ferroelectric lithium niobate, neutral antisite Li on the Nb sublattice, 40-atom cell, from the pure elements by SCAN (remark: doubtful: it includes the strain energy of another functional's geometry) -> ΔE_f 11.6 eV
Sc4SeS5, neutral S vacancy (site 3 of 5) in a sheet, 30-atom cell, from the pure elements by r²SCAN+D3(BJ)-ATM -> ΔE_f 3.0 eV
Ga4Se3S [#156], neutral vacant S site, 32-atom cell, from the pure elements by DFT-LDA (remark: doubtful: it includes the strain energy of another functional's geometry) -> ΔE_f 3.7 eV
Al6As2PSb3 [P31m], neutral P-on-Al antisite (next to 1 As and 3 Sb), 36-atom cell, from the pure elements by DFT-LDA (remark: doubtful: it includes the strain energy of another functional's geometry) -> ΔE_f 1.9 eV
SnGe [#51], neutral vacant Ge site, 32-atom cell, Ge-rich by RPBE+D3 (remark: doubtful: it includes the strain energy of another functional's geometry) -> ΔE_f 1.1 eV
CaB6 [Pm-3m], neutral Ca vacancy, 56-atom cell, B-rich by SCAN (remark: doubtful: it includes the strain energy of another functional's geometry) -> ΔE_f 2.0 eV
Hf2TiC3 [#139], neutral C interstitial, 30-atom cell, from the pure elements by PET-OMAD-S (machine-learned potential) -> ΔE_f 2.3 eV
SnSiO4 [#113], neutral vacant Si site, 24-atom cell, from the pure elements by GGA-PBE -> ΔE_f 13.0 eV
K3Ta2NbO9 [#123], neutral F interstitial, 30-atom cell, from the pure elements by r²SCAN -> ΔE_f 0.8 eV
TiTaAl4 [#74], neutral vacant Al site (site 1 of 4), 24-atom cell, from the pure elements by GGA-PBE (remark: doubtful: it includes the strain energy of another functional's geometry) -> ΔE_f 2.0 eV
ScInGa2O6 [#146], neutral antisite Ga on the In sublattice, 40-atom cell, from the pure elements by GGA-PBEsol -> ΔE_f -0.5 eV
MoVS4 [#187], neutral vacant S site (next to 3 V), 24-atom cell, from the pure elements by PBE+D3(BJ) -> ΔE_f 2.0 eV
3C-silicon carbide [#216], neutral antisite Si on the C sublattice, 54-atom cell, Si-rich by GGA-PBE (remark: doubtful: it includes the strain energy of another functional's geometry) -> ΔE_f 4.5 eV
LaPd2Ga3 [P6/mmm], neutral Ga vacancy, 36-atom cell, from the pure elements by r²SCAN -> ΔE_f 1.5 eV
Al6Se5S [#8], neutral vacant Al site (site 6 of 6), 36-atom cell, from the pure elements by r²SCAN+D3(BJ)-ATM (remark: doubtful: it includes the strain energy of another functional's geometry) -> ΔE_f 2.8 eV
gallium(II) sulfide [#166], neutral S interstitial, under +2.4% of biaxial strain in the (0001) plane, 52-atom cell, S-rich by r²SCAN+D4 (remark: doubtful: it includes the strain energy of another functional's geometry) -> ΔE_f 1.5 eV